According to DFT (PBE), BiSb3Te6 (Cm) has a DOS near E_F (about ±0.4 eV) of 0.099 states/eV per atom. According to DFT (PBE), VNbCN (R3m, no. 160) has a DOS near E_F (about ±0.4 eV) of 0.471 states/eV per atom. At the DFT (r2SCAN) level, TiN (titanium nitride) (Immm, no. 71) shows a DOS near E_F (about ±0.4 eV) of 0.401 states/eV per atom. According to DFT (PBEsol), a neutral Ni vacancy defect in shandite-type Ni3In2S2 (28-atom supercell) has a DOS near E_F (about ±0.4 eV) of 0.474 states/eV per atom. At the rVV10 level, a substitutional Br impurity at the Se site in PtSeTe (P3m1, no. 156) (sublattice concentration 1/9) shows a DOS near E_F (about ±0.4 eV) of 0.357 states/eV per atom. According to DFT (PBE), PbSiGe2 (P-4m2) has a DOS near E_F (about ±0.4 eV) of 0.100 states/eV per atom. According to DFT (r2SCAN), a neutral Fe interstitial in LaFeSi (P4/nmm) (24-atom cell) has a DOS near E_F (about ±0.4 eV) of 0.779 states/eV per atom. According to DFT (PBEsol), a substitutional Mo impurity at the Nb site in A15 triniobium aluminide (Pm-3n, no. 223) (sublattice concentration 1/24) has a DOS near E_F (about ±0.4 eV) of 1.241 states/eV per atom. According to DFT (PBE), a substitutional Sn impurity at the Ti site (next to 2 C and 1 N) in Ti4CN (Cmmm, no. 65) (sublattice concentration 1/16) has a DOS near E_F (about ±0.4 eV) of 0.577 states/eV per atom. At the DFT (PBEsol) level, neutral H at an interstitial site in NbTi3Si3Ge (Pm, no. 6) (32-atom supercell) shows a DOS near E_F (about ±0.4 eV) of 0.551 states/eV per atom. At the DFT-LDA level, a substitutional P impurity at the C site (site 1 of 3) in Ge2Si3C3Sn2 (P3m1, no. 156) (sublattice concentration 1/9) shows a DOS near E_F (about ±0.4 eV) of 0.104 states/eV per atom. According to DFT (PBE), a neutral Ni vacancy defect in C1b NiMnSb (24-atom supercell) has a DOS near E_F (about ±0.4 eV) of 0.354 states/eV per atom, a spin polarization near the Fermi level of 48.29 %, a total spin moment per cell of 32.02 Bohr magnetons and a largest single-site spin moment (m_max) of 3.755 Bohr magnetons. According to DFT (PBE), a substitutional Si impurity at the C site (site 1 of 2) in HfMoC (P31m, no. 157) (sublattice concentration 1/9) has a DOS near E_F (about ±0.4 eV) of 0.579 states/eV per atom. At the LAK level, AlMo3C2N2 (P-3m1) shows a DOS near E_F (about ±0.4 eV) of 0.199 states/eV per atom. According to DFT-LDA, a neutral O vacancy defect in PdCrO2 (C2/m, no. 12) (32-atom supercell) (remark: doubtful: the average over energy may be far from the value at the Fermi level itself, and can even change the other way) has a DOS near E_F (about ±0.4 eV) of 0.414 states/eV per atom. At the MS2 level, Y substituting for Ca in CrB-type CaSi (Cmcm) (1 in 16) shows a DOS near E_F (about ±0.4 eV) of 0.386 states/eV per atom. At the PW91 level, a substitutional Ga impurity at the Si site (8-fold site) in YbScSi2 (Amm2, no. 38) (25% Ga-doped, at a (100) biaxial strain of +0.75% (ordered structure's axes)) shows a DOS near E_F (about ±0.4 eV) of 1.633 states/eV per atom. At the DFT-LDA level, LaFe4P12 (Im-3, no. 204) shows a DOS near E_F (about ±0.4 eV) of 0.299 states/eV per atom. At the DFT (r2SCAN) level, Ti substituting for Zr in BeZrB (P-6m2) (1 in 8) shows a DOS near E_F (about ±0.4 eV) of 0.389 states/eV per atom. At the DFT-LDA level, a substitutional B impurity at the Si site in Si4C3Ge (P-43m, no. 215) (sublattice concentration 1/32) (remark: doubtful) shows a DOS near E_F (about ±0.4 eV) of 0.149 states/eV per atom. According to DFT-LDA, ZrMoS4 (P-6m2) has a DOS near E_F (about ±0.4 eV) of 0.206 states/eV per atom. According to DFT (PBEsol), a neutral Se vacancy defect in 1T-platinum diselenide (P-3m1, no. 164) (27-atom supercell) has a DOS near E_F (about ±0.4 eV) of 0.336 states/eV per atom. According to optB88-vdW, Hf3VSe8 (C2/m, no. 12) (remark: doubtful) has a DOS near E_F (about ±0.4 eV) of 0.448 states/eV per atom. At the DFT (PBEsol) level, B19GeAl4Sb24 (P3m1, no. 156) shows a DOS near E_F (about ±0.4 eV) of 0.141 states/eV per atom.